Calculated properties

At the DD-PBE0 on HSE06 geometries level, a Sn–Ga defect pair (Sn_Si–Ga_Si) in c-Si (charge 0, spin 1/2, about C3v symmetry, nucleus: Si with 4 Si at 2.35 to 2.36 Å, 5.94 Å from the atom with the most spin, mean of 3 alike) (remark: probably depends on the cell's size; the isotropic part lacks core polarization) shows a ²⁹Si isotropic hf coupling (Axx + Ayy + Azz)/3 of -2.54 MHz and a ²⁹Si anisotropic HFCC A_aniso (A∥ = A_iso + 2A_aniso) of -1.68 MHz.